Calculated properties

formula  space group  theory  result
In₂SrF₆  C2/c, no. 15  DFT (r2SCAN)  hole eff. mass (6° from c) 1.6 mₑ; mh* (∥ b) 16 mₑ; hole effective mass at 6° from the normal to the bc plane 23 mₑ
Nd2O2(O2)  C2/m  DFT (r2SCAN)  mh* (∥ b) 0.95 mₑ; hole effective mass at 11° from the normal to the bc plane 1.8 mₑ; hole eff. mass (11° from c) 4.2 mₑ
In₃ScF₆  I4/m, no. 87  DFT (r2SCAN)  m* of holes parallel to the (001) plane 2.4 mₑ; hole effective mass along c 2.6 mₑ
BaHoCo4O7  Cmc21  r²SCAN+U  mh* (∥ a) 2.1 mₑ; hole effective mass along c 4.8 mₑ
ZnLi₂F₄  C2/m, no. 12  DFT (r2SCAN)  effective mass of holes at an angle of 27° to [101] 2.4 mₑ; mh* (∥ b) 3.8 mₑ; effective mass of holes at an angle of 15° to [10−1] 36 mₑ
FeK₂CsCl₅  I4/mcm, no. 140  r²SCAN+U+rVV10  m* of holes parallel to the (001) plane 50 mₑ
CrMn₂SrF₈  Cmmm, no. 65  r²SCAN+U  mh* (∥ b) 1.9 mₑ
NiLu₂GeO₆  R-3, no. 148  r²SCAN+U  m* of holes parallel to the (001) plane 2.2 mₑ; hole effective mass along c 2.3 mₑ
KCuTeBr6  C2  r²SCAN+rVV10  hole band mass in a direction inclined at 2° to [100] 3.7 mₑ; mh* (∥ b) 10 mₑ; effective mass of holes at 2° to the ab-plane normal 40 mₑ
C₂H₁₂F₆N₂Si  Pnnm, no. 58  r²SCAN+rVV10  mh* (∥ a) 9.9 mₑ
BiSrSe₂F  P4/nmm, no. 129  r²SCAN+rVV10  m* of holes parallel to the (001) plane 0.17 mₑ; hole effective mass along c 37 mₑ
Ce₂LaO₄Br  P2/m, no. 10  r²SCAN+U  out-of-plane hole effective mass (⊥ ab) 13 mₑ; mh* (∥ b) 26 mₑ; mh* (∥ a) 34 mₑ
Bi₂GeO₅  Cm, no. 8  DFT (r2SCAN)  mh* (∥ b) 1.9 mₑ; hole band mass in a direction inclined at 7° to [100] 2.4 mₑ; effective mass of holes at 7° to the ab-plane normal 7.0 mₑ
NaLaRhH5  P4/nmm  DFT (r2SCAN)  m* of holes parallel to the (001) plane 1.0 mₑ; hole effective mass along c 1.2 mₑ
Mg3Hg2Se5  I-4m2  r²SCAN+rVV10  m* of holes parallel to the (001) plane 0.59 mₑ; hole effective mass along c 21 mₑ
AlPdF₆  P-1, no. 2  DFT (r2SCAN)  effective mass of holes at an angle of 5° to [1−11] 10 mₑ
MnK₂RbS₄  I-42m, no. 121  r²SCAN+rVV10  m* of holes parallel to the (001) plane 7.2 mₑ; hole effective mass along c 18 mₑ
V₂BiAcO₈  I-4m2, no. 119  DFT (r2SCAN)  m* of holes parallel to the (001) plane 7.7 mₑ; hole effective mass along c 2.0 mₑ
CsRuTeO6  Imma  DFT (r2SCAN)  hole effective mass along c 3.4 mₑ; mh* (∥ a) 3.4 mₑ; mh* (∥ b) 8.5 mₑ
Ga₂Mg₂SrN₄  Cm, no. 8  DFT (r2SCAN)  mh* (∥ b) 2.0 mₑ; hole effective mass at 3° from the normal to the bc plane 2.0 mₑ; hole eff. mass (3° from c) 3.6 mₑ
FeEuTeO₆  P-31c, no. 163  r²SCAN+U  m* of holes parallel to the (001) plane 3.0 mₑ; hole effective mass along c 4.7 mₑ
Re₂TlRbO₈  P-3m1, no. 164  r²SCAN+rVV10  m* of holes parallel to the (001) plane 2.4 mₑ
B₂I₄Br₂  Pm, no. 6  r²SCAN+rVV10  hole band mass in a direction inclined at 4° to [100] 1.1 mₑ; effective mass of holes at 4° to the ab-plane normal 1.4 mₑ
CuTl₂F₈  C2/m, no. 12  DFT (r2SCAN)  effective mass of holes at an angle of 24° to [101] 2.0 mₑ; mh* (∥ b) 4.1 mₑ